Q: What does r2SCAN+rVV10 give for Bi1 Br3 (space group C2/m, no. 12)?
A: The frequency of the lowest Γ-point optical mode (negative values denote imaginary frequencies) is 35.58 1/cm.